Simulation summary

Task: estimate the transition-state theory on ωB97M-V//r²SCAN+rVV10 result for the reaction Si-H* + HfCl4 → Si-HfCl3* + HCl on NH2/H-terminated Si(100)-(2×1) (one of each per dimer, all NH2 on the same side of the dimer row) (1.18 nm² cell, gas at 10 Pa) (remark: r2SCAN+rVV10 missed its lab check on sticking probabilities; with estimated vibrations).
Answer: log10 of the net rate per site in s⁻¹, ignoring competing reactions (150 °C) -16.7, log10 of the net rate per site in s⁻¹, ignoring competing reactions (250 °C) -10.8, log10 of the net rate per site in s⁻¹, ignoring competing reactions (350 °C) -6.7 and log10 of the net rate per site in s⁻¹, ignoring competing reactions (450 °C) -4.7

Task: estimate the optB88-vdW//r²SCAN+rVV10 result for the reaction [C6H6N]* + MoCl5 → Cl* + [C6H6N]MoCl4 at a full inhibitor layer of aniline (bound by aniline + OH* → C6H6N* + H2O; 3.3 per nm²), less one molecule per cell, on hydroxylated hexagonal La2O3(0001) (10.0 OH/nm²) (1.20 nm² cell) (remark: not checked against measurements; the slab has a lower form; the surface has many forms, and lower ones may exist).
Answer: transition-state energy (relative to the separated reactants) -1.24 eV and reaction energy (from the separated reactants to the separated products) -1.24 eV

Task: estimate the RPBE//r²SCAN+rVV10 result for the reaction O-H* + Hf(MeCp)2Me2 → O-Hf(MeCp)Me2* + MeCpH (Hf(MeCp)2Me2 = dimethylbis(methylcyclopentadienyl)hafnium) on TiN(111) surface with a full O monolayer at bulk-continuation N sites, one in three O present as O-H (1.62 nm² cell) (remark: not checked against measurements).
Answer: reaction energy (from the separated reactants to the separated products) 0.23 eV

Task: estimate the transition-state theory on r²SCAN+rVV10 result for H2 adsorbed on amorphous HfO2 with 6.7 OH·nm⁻² following the surface reaction O-H* + Ru(cymene)(chd) → O-Ru(cymene)(chd·H)* (1.19 nm² cell) (remark: not checked against measurements; one patch of a glass that a learned potential made).
Answer: log10 of the rate constant of molecular desorption in s⁻¹ (450 °C) 13.2

Q: What does transition-state theory on HSE06-D3(BJ)//r²SCAN+rVV10 give for the reaction O-H* + Ru(EtCp)2 → O-Ru(EtCp)* + EtCpH (Ru(EtCp)2 = bis(ethylcyclopentadienyl)ruthenium) at a full inhibitor layer of 3-hexyne (bound by hexyne + H* → C6H11*; 2.7 per nm²), less one molecule per cell, on a-MoO3 surface (4.1 OH nm⁻²) representing the native oxide of molybdenum (1.46 nm² cell, gas at 10 Pa) (remark: not checked against measurements; an unconfirmed saddle; one patch of a glass that a learned potential made; the separated products may be too high; with estimated vibrations)?
A: The log10 of the net rate per site in s⁻¹, ignoring competing reactions (150 °C) is -24.4, the log10 of the net rate per site in s⁻¹, ignoring competing reactions (250 °C) is -20.0 and the log10 of the net rate per site in s⁻¹, ignoring competing reactions (350 °C) is -16.9.

Q: What does transition-state theory on r²SCAN+rVV10 give for the reaction Mo(MeCp)(CO)2(NO) → Mo(MeCp)(CO)(NO)* + CO (Mo(MeCp)(CO)2(NO) = dicarbonyl(methylcyclopentadienyl)(nitrosyl)molybdenum) at a full inhibitor layer of bis(dimethylamino)dimethylsilane (bound by SiMe2(NMe2)2 + H* → SiC4H12N* + C2H7N; 2.1 per nm²) on amorphous SiO2 with 4.1 OH per nm² (1.45 nm² cell, gas at 10 Pa) (remark: not checked against measurements; an unconfirmed saddle; one patch of a glass that a learned potential made; the slab has a lower form; with estimated vibrations)?
A: The log10 of the prefactor of the reaction from the adsorbed state in s⁻¹ (250 °C) is 12.0 and the log10 of the rate constant of the reaction from the adsorbed state in s⁻¹ (250 °C) is -8.3.

Q: What does transition-state theory on rev-vdW-DF2//r²SCAN+rVV10 give for the reaction [C4H9S]* + TiBr4 → Br* + [C4H9S]TiBr3 at a full inhibitor layer of butanethiol (bound by BuSH → C4H9S* + ½ H2; 5.7 per nm²) on clean (0001) surface of ruthenium (1.57 nm² cell, gas at 10 Pa) (remark: not checked against measurements; from a constrained structure, not a true saddle; the top may be a constrained point on the way into the layer; with estimated vibrations)?
A: The Arrhenius activation energy of the reaction from the adsorbed state (400 °C) is 3.29 eV, the log10 of the rate constant of the reaction from the adsorbed state in s⁻¹ (400 °C) is -11.8 and the log10 of the reaction probability per collision (400 °C) is -24.8.

Q: What does transition-state theory on optB88-vdW//r²SCAN+rVV10 give for the reaction MoCl5 → MoCl4* + Cl* at a full inhibitor layer of (dimethylamino)trimethylsilane (bound by SiMe3(NMe2) → SiC5H14N* + ½ H2; 2.0 per nm²) on clean (100) surface of copper (1.01 nm² cell, gas at 10 Pa) (remark: not checked against measurements; an unconfirmed saddle; the adsorbed precursor is ionized, so this holds only at about one per cell; with estimated vibrations)?
A: The log10 of the rate constant of the reaction from the adsorbed state in s⁻¹ (400 °C) is 12.6.

Task: estimate the transition-state theory on rev-vdW-DF2//r²SCAN+rVV10 result for the reaction [C4H9S]* + TaCl5 → Cl* + [C4H9S]TaCl4 at a full inhibitor layer of butanethiol (bound by BuSH → C4H9S* + ½ H2; 6.1 per nm²) on clean (110) surface of tungsten (1.48 nm² cell, gas at 10 Pa) (remark: not checked against measurements; from a constrained structure, not a true saddle; with estimated vibrations).
Answer: Arrhenius activation energy of the reaction from the adsorbed state (400 °C) 3.66 eV, log10 of the rate constant of the reaction from the adsorbed state in s⁻¹ (400 °C) -15.3 and log10 of the reaction probability per collision (400 °C) -28.6

Task: estimate the transition-state theory on optB88-vdW//r²SCAN+rVV10 result for the reaction O-H* + GaCl3 → O-GaCl2* + HCl on amorphous Al2O3 with 7.2 OH per nm² (1.11 nm² cell, gas at 10 Pa) (remark: not checked against measurements; one patch of a glass that a learned potential made; other bonds change too; the slab has a lower form).
Answer: Arrhenius activation energy of desorption of the gaseous product (250 °C) 0.32 eV and log10 of the rate constant of desorption of the gaseous product in s⁻¹ (250 °C) 11.8

Task: estimate the transition-state theory on rev-vdW-DF2//r²SCAN+rVV10 result for the reaction Al(iBu)3 → Al(iBu)2* + iBu* (Al(iBu)3 = triisobutylaluminium) at a full inhibitor layer of butanethiol (bound by BuSH → C4H9S* + ½ H2; 5.9 per nm²) on clean (110) surface of molybdenum (1.54 nm² cell, gas at 10 Pa) (remark: not checked against measurements; a surface atom is drawn up, over an unknown barrier; from a constrained structure, not a true saddle; its electronic state is in doubt; the final products' energy is unknown; the inhibitors move aside, over an unknown barrier; with estimated vibrations).
Answer: log10 of the net rate per site in s⁻¹, ignoring competing reactions (150 °C) -96.6, log10 of the net rate per site in s⁻¹, ignoring competing reactions (250 °C) -78.8 and log10 of the net rate per site in s⁻¹, ignoring competing reactions (350 °C) -66.7

Q: What does transition-state theory on r²SCAN+rVV10 give for the reaction Ru(tmm)(CO)3 → C7H5O3Ru* + H* (by C-H scission; Ru(tmm)(CO)3 = tricarbonyl(trimethylenemethane)ruthenium) at a full inhibitor layer of butylphosphonic acid (bound by BuPO3H2 → PC4H10O3* + ½ H2; 5.4 per nm²) on bare Co(0001) (1.47 nm² cell, gas at 10 Pa) (remark: not checked against measurements; from a constrained structure, not a true saddle; the final products' energy is unknown; the inhibitors move aside, over an unknown barrier; with estimated vibrations)?
A: The log10 of the net rate per site in s⁻¹, ignoring competing reactions (150 °C) is -84.6, the log10 of the net rate per site in s⁻¹, ignoring competing reactions (250 °C) is -68.7 and the log10 of the net rate per site in s⁻¹, ignoring competing reactions (350 °C) is -57.9.

Q: What does transition-state theory on optB88-vdW//r²SCAN+rVV10 give for the reaction C4H9S* + H2O → BuSH + OH* at a full inhibitor layer of butanethiol (bound by BuSH + OH* → C4H9S* + H2O; 5.7 per nm²) on wurtzite CoO(0001) with 5.7 bridging OH per nm² (a model of cobalt's native oxide) (1.40 nm² cell, gas at 10 Pa) (remark: r2SCAN+rVV10 missed its lab check on layers' densities and losses; includes a rearrangement of the surface; may be too slow, as its settled product isn't used; this method nearly closes the oxide's gap)?
A: The log10 of the net rate per site in s⁻¹, ignoring competing reactions (150 °C) is -10.3, the log10 of the net rate per site in s⁻¹, ignoring competing reactions (250 °C) is -7.0, the log10 of the net rate per site in s⁻¹, ignoring competing reactions (350 °C) is -4.9 and the log10 of the net rate per site in s⁻¹, ignoring competing reactions (450 °C) is -3.3.

Q: What does r²SCAN+rVV10 give for the reaction C4H7O* → C3H7* + CO* at a full inhibitor layer of butanal (bound by butanal → C4H7O* + ½ H2; 5.4 per nm²) on clean (111) surface of platinum (1.67 nm² cell) (remark: this method missed its lab check on layers' densities and losses; other bonds change too; the products may lie far above their lowest places; the reference surface relaxed to a lower form)?
A: The reaction energy (to the adsorbed products) is -0.08 eV.

Q: What does transition-state theory on optB88-vdW//r²SCAN+rVV10 give for the reaction Mo(CO)2(NO)* + H2 → Mo(CO)(NO)(H2)* + CO on amorphous WO3 with 4.1 OH per nm² (a model of tungsten's native oxide), carrying the product of O-H* + Mo(MeCp)(CO)2(NO) → O-Mo(CO)2(NO)* + MeCpH (1.46 nm² cell, gas at 10 Pa) (remark: not checked against measurements; an approximate top, which may be no true saddle; includes a rearrangement of the surface; one patch of a glass that a learned potential made; the precursor's own reaction is doubtful)?
A: The Arrhenius activation energy of the reaction from the adsorbed state (250 °C) is 1.45 eV and the log10 of the rate constant of the reaction from the adsorbed state in s⁻¹ (250 °C) is 0.5.

Q: What does transition-state theory on rev-vdW-DF2//r²SCAN+rVV10 give for the reaction O-H* + HfCp2Cl2 → O-Hf(C5H5)Cl2* + CpH (HfCp2Cl2 = dichlorobis(cyclopentadienyl)hafnium) on hydroxylated m-ZrO2(-111) with 4.5 bridging OH/nm² (1.33 nm² cell, gas at 10 Pa) (remark: this method missed its lab check on sticking probabilities; a higher saddle may lie on the way; a lower path may exist; includes a rearrangement of the surface; other bonds change too)?
A: The Arrhenius activation energy of the reaction from the adsorbed state (250 °C) is 0.99 eV and the log10 of the rate constant of the reaction from the adsorbed state in s⁻¹ (250 °C) is 4.1.